Q: What does SCAN give for B2 CuZn (remark: doubtful: it includes the strain energy of another functional's geometry)?
A: The E − E(CuPt-type) is -39.94 meV/atom.